First-principles data

Task: estimate the B2GP-PLYP-D3(BJ)//ωB97X-D3(BJ) result for the gas-phase ion-pair formation e⁻ + Hdmamp → CH3C(CH2)(CH3)OH⁺ (rearranged) + NMe2⁻ + e⁻ (parent molecule: 1-dimethylamino-2-methyl-2-propanol) (remark: not checked against measurements).
Answer: 0 K thermochemical limit for the reaction 8.66 eV

Q: What does ωB97M-V//ωB97X-D3(BJ) give for the gas-phase ion-pair formation e⁻ + MeCN → CN⁻ + CH3⁺ + e⁻ (parent molecule: acetonitrile) (remark: not checked against measurements)?
A: The 0 K thermochemical limit for the reaction is 11.09 eV.

Task: estimate the PBE0-D3(BJ)//ωB97X-D3(BJ) result for the gas-phase dissociative ionization e⁻ + MoHF3 → MoHF2⁺ + F + 2 e⁻ (remark: not checked against measurements).
Answer: 0 K thermochemical limit for the reaction 14.14 eV

Q: What does B2GP-PLYP-D3(BJ)//ωB97X-D3(BJ) give for the process e⁻ + SiH(SH) → SiH + SH⁻ (dissociative attachment, gas phase) (remark: not checked against measurements)?
A: The 0 K thermochemical limit for the reaction is 1.57 eV.

Task: estimate the PBE0-D3(BJ)//ωB97X-D3(BJ) result for the gas-phase ion-pair formation e⁻ + ZrCpF2 → ZrCpF⁺ + F⁻ + e⁻ (remark: not checked against measurements).
Answer: 0 K thermochemical limit for the reaction 9.38 eV

Q: What does CCSD(T)//ωB97X-D3(BJ) give for the gas-phase EI fragmentation WOS + e⁻ → [WO]⁺ + S + 2e⁻ (remark: not checked against measurements; some of this molecule's thresholds have a large triples correction; a ground state's spin is unsure)?
A: The 0 K thermochemical limit for the reaction is 12.66 eV.

Q: What does B2GP-PLYP-D3(BJ)//ωB97X-D3(BJ) give for the gas-phase ion-pair formation e⁻ + Mo(NtBu)2Cl2 → Mo(NtBu)Cl2⁻ + NtBu⁺ (rearranged) + e⁻ (remark: not checked against measurements; a ground state's spin is unsure)?
A: The 0 K thermochemical limit for the reaction is 9.60 eV.

Q: What does ωB97M-V//ωB97X-D3(BJ) give for the gas-phase dissociative electron attachment e⁻ + Si(nBu)F2 → SiF2⁻ + nBu (remark: not checked against measurements)?
A: The 0 K thermochemical limit for the reaction is 1.29 eV.

Q: What does r2SCAN-D4//ωB97X-D3(BJ) give for the gas-phase ion-pair formation e⁻ + InF3(thf) → InF3⁻ + THF⁺ + e⁻ (thf: tetrahydrofuran) (remark: not checked against measurements)?
A: The 0 K thermochemical limit for the reaction is 7.69 eV.

Task: estimate the PBE0-D3(BJ)//ωB97X-D3(BJ) result for the gas-phase ion-pair formation e⁻ + GaMeF → GaMe⁺ + F⁻ + e⁻ (remark: not checked against measurements).
Answer: 0 K thermochemical limit for the reaction 8.51 eV

Q: What does B2GP-PLYP-D3(BJ)//ωB97X-D3(BJ) give for the gas-phase ion-pair formation e⁻ + SnMe2(SiH3) → SnMe2⁺ + SiH3⁻ + e⁻ (remark: not checked against measurements)?
A: The 0 K thermochemical limit for the reaction is 8.04 eV.

Q: What does PBE0-D3(BJ)//ωB97X-D3(BJ) give for the gas-phase dissociative ionization e⁻ + PhSH → C6H5S⁺ (SMILES [S]c1ccccc1) + H + 2 e⁻ (parent molecule: benzenethiol) (remark: not checked against measurements; a ground state's spin is unsure)?
A: The 0 K thermochemical limit for the reaction is 11.67 eV.

Q: What does ωB97M-V//ωB97X-D3(BJ) give for the gas-phase dissociative electron attachment e⁻ + Ti(NEtMe)4 → Ti(NEtMe)3⁻ + NEtMe (remark: not checked against measurements)?
A: The 0 K thermochemical limit for the reaction is 3.06 eV.

Q: What does B2GP-PLYP-D3(BJ)//ωB97X-D3(BJ) give for the gas-phase dissociative ionization e⁻ + MoCl3(PMe3)2 → MoCl2(PMe3)2⁺ + Cl + 2 e⁻ (remark: not checked against measurements; a ground state's spin is unsure)?
A: The 0 K thermochemical limit for the reaction is 9.54 eV.

Q: What does PBE0-D3(BJ)//ωB97X-D3(BJ) give for the gas-phase dissociative ionization e⁻ + Fe(CO)(NO)2 → Fe(NO)2 + CO⁺ + 2 e⁻ (remark: not checked against measurements)?
A: The 0 K thermochemical limit for the reaction is 15.12 eV.

Task: estimate the PBE0-D3(BJ)//ωB97X-D3(BJ) result for the gas-phase dissociative ionization e⁻ + VO2Cl → VO2 + Cl⁺ + 2 e⁻ (remark: not checked against measurements).
Answer: 0 K thermochemical limit for the reaction 17.14 eV

Task: estimate the PBE0-D3(BJ)//ωB97X-D3(BJ) result for the gas-phase dissociative ionization e⁻ + GeHCl2 → GeCl2⁺ + H + 2 e⁻ (remark: not checked against measurements).
Answer: 0 K thermochemical limit for the reaction 11.32 eV

Task: estimate the B2GP-PLYP-D3(BJ)//ωB97X-D3(BJ) result for gas-phase SH⁺ formation via e⁻ + AlCl2(SH) → AlCl2 + SH⁺ + 2e⁻ (remark: not checked against measurements).
Answer: 0 K thermochemical limit for the reaction 14.22 eV

Task: estimate the ωB97M-V//ωB97X-D3(BJ) result for the gas-phase dissociative ionization e⁻ + Hf(NMe2)2(OH)2 → Hf(NMe2)2(OH)⁺ + OH + 2 e⁻ (remark: not checked against measurements).
Answer: 0 K thermochemical limit for the reaction 11.31 eV

Q: What does r2SCAN-D4//ωB97X-D3(BJ) give for the gas-phase dissociative electron attachment e⁻ + GeCl2(OiPr) → GeCl2⁻ + OiPr (remark: not checked against measurements)?
A: The 0 K thermochemical limit for the reaction is 0.29 eV.

Q: What does B2GP-PLYP-D3(BJ)//ωB97X-D3(BJ) give for the dipolar dissociation (DD) channel e + As(O)H$_{2}$ → H⁻ + [As(O)H]⁺ + e (gas phase, rearranged cation) (remark: not checked against measurements)?
A: The 0 K thermochemical limit for the reaction is 9.09 eV.

Task: estimate the PBE0-D3(BJ)//ωB97X-D3(BJ) result for the gas-phase dissociative electron attachment e⁻ + HCOOMe → CH2OCHO⁻ + H (parent molecule: methyl formate) (remark: not checked against measurements).
Answer: 0 K thermochemical limit for the reaction 3.43 eV

Q: What does PBE0-D3(BJ)//ωB97X-D3(BJ) give for the reaction SiFBr$_{2}$I(g) + e⁻ → SiBr$_{2}$I⁺(g) + F⁻(g) + e⁻ (remark: not checked against measurements)?
A: The 0 K thermochemical limit for the reaction is 10.35 eV.

Q: What does r2SCAN-D4//ωB97X-D3(BJ) give for the reaction ClF$_{2}$(g) + e⁻ → ClF⁺(g) + F⁻(g) + e⁻ (remark: not checked against measurements)?
A: The 0 K thermochemical limit for the reaction is 10.40 eV.

Task: estimate the ωB97M-V//ωB97X-D3(BJ) result for the gas-phase dissociative ionization e⁻ + C2F5CH=CH2 → C2F5 + C2H3⁺ + 2 e⁻ (parent molecule: 3,3,4,4,4-pentafluoro-1-butene).
Answer: 0 K thermochemical limit for the reaction 13.03 eV

Q: What does ωB97M-V//ωB97X-D3(BJ) give for the gas-phase EI fragmentation SnF$_{2}$Br$_{2}$ + e⁻ → [SnFBr$_{2}$]⁺ + F + 2e⁻ (remark: not checked against measurements)?
A: The 0 K thermochemical limit for the reaction is 13.24 eV.

Task: estimate the r2SCAN-D4//ωB97X-D3(BJ) result for the gas-phase ion-pair formation e⁻ + GeCl2(NMe3) → GeCl2⁻ + NMe3⁺ + e⁻ (remark: not checked against measurements).
Answer: 0 K thermochemical limit for the reaction 7.11 eV

Task: estimate the B2GP-PLYP-D3(BJ)//ωB97X-D3(BJ) result for the gas-phase ion-pair formation e⁻ + MoO2Cl(NMe2) → MoOCl(NMe2)⁺ + O⁻ + e⁻ (remark: not checked against measurements; spin-contaminated).
Answer: 0 K thermochemical limit for the reaction 12.94 eV

Q: What does PBE0-D3(BJ)//ωB97X-D3(BJ) give for ion-pair production in the gas phase (e + RuOF4 → O⁺ + RuF4⁻ + e) (remark: not checked against measurements)?
A: The 0 K thermochemical limit for the reaction is 12.76 eV.

Q: What does ωB97M-V//ωB97X-D3(BJ) give for the gas-phase EI fragmentation SnOBr + e⁻ → [SnBr]⁺ + O + 2e⁻ (remark: not checked against measurements)?
A: The 0 K thermochemical limit for the reaction is 10.45 eV.

Task: estimate the B2GP-PLYP-D3(BJ)//ωB97X-D3(BJ) result for the dipolar dissociation (DD) channel e⁻ + Ta(SiCl$_{3}$)Cl$_{4}$ → [SiCl$_{3}$]⁻ + [TaCl$_{4}$]⁺ + e⁻ (gas phase) (remark: not checked against measurements).
Answer: 0 K thermochemical limit for the reaction 6.38 eV

Task: estimate the CCSD(T)//ωB97X-D3(BJ) result for the reaction SiHF$_{2}$I(g) + e⁻ → SiHFI⁺(g) + F⁻(g) + e⁻ (remark: not checked against measurements).
Answer: 0 K thermochemical limit for the reaction 11.06 eV